Formula & Symmetry & Theory & Remark & Result \\
\hline
Li6S2HI & C2, no. 5 & optB88-vdW & - & computed band gap Eg 3.4 eV \\
TaReS2Se2 & P-6m2, no. 187 & DFT-LDA & doubtful: the smearing may have much effect on the result & net spin moment 0.0 Bohr magnetons per atom \\